Q: What does r2SCAN+rVV10 give for 0.9 S/nm² adsorbed on the initially bare 4H-SiC (11-20) surface (lateral cell area of 1.07 nm²)?
A: The initial mean Bader charge of surface C later bonded to 1 added S is -2.78 e, the final-state mean Bader charge of surface carbon bonded to 1 added S is -2.17 e, the initial mean bond distance to back-bonded Si neighbors, intact bonds, for surface C that takes up 1 added S is 1.799 angstrom and the mean C–Si back-bond length after modification, intact back bonds of surface C bonded to 1 added S is 1.906 angstrom.

Q: What does DD-PBE0 on HSE06 geometries give for Ca on Al's site next to F on O's site in alpha-Al2O3 (space group R-3c) (charge -1, spin 1/2, about C1 symmetry, nucleus: Al with 5 O at 1.83 to 2.03 Å, with the most spin) (remark: this charge is never the stable one; the isotropic part lacks core polarization)?
A: The ²⁷Al isotropic hyperfine coupling constant is 768 MHz and the axial part b of the aluminum-27 hyperfine interaction (A∥ = A_iso + 2b) is 30.5 MHz.

Task: estimate the HSE06 on r2SCAN geometries result for a Zn atom (bonded to 4 O; 3.49 Å from the defect) at interstitial H (charge -1; as H on metal; nearest metals Zn at 1.7 Å, Zn at 1.7 Å, Zn at 2.1 Å, Zn at 2.6 Å and In at 3.1 Å) in amorphous indium zinc oxide with an atomic In:Zn ratio of 1:5 (remark: such values missed their lab check; a learned potential made the glass; usually not the lowest form at this charge).
Answer: nuclear quadrupole coupling constant C_Q of ⁶⁷Zn 12.5 MHz

Q: What does r2SCAN give for the complex formed by P substituting for Se and O substituting for Se in 2H-tungsten diselenide (space group P63/mmc, No. 194) (2H polytype, at the measured lattice, charge 0, C1 symmetry, local vibrational mode: the 7th highest of 7, mostly of atoms other than the defect's O and P, in a phonon gap)?
A: The higher of the kinetic energy distribution (KED) fractions for the 2 tungsten atoms 2.06 Å from the defect's oxygen is 0.23, the mode KE fraction on one W (2.07 Å from defect O) is 0.19, the mode KE fraction on one W at 2.06 Å from defect O (lower of 2 values) is 0.19 and the kinetic energy fraction of the mode localized on a Se atom near the defect is 0.06.